- Br-covered NiAl(110) (4.3 Br/nm² on the terrace), etch step *AlBr + *Br → AlBr2(g) (the Al is an adatom, and takes Br from the terrace), surface area of 0.92 nm² per cell: rev-vdW-DF2//r²SCAN+rVV10 (remark: not checked against measurements) energy barrier 0.01 eV, activation energy of the reverse reaction, measured from the adsorbed products 0.27 eV